Calculated properties

* orthorhombic O6Pb2SnTi in Pmm2, #25: MS2 hole mass (harmonic mean over directions) 0.554 m_e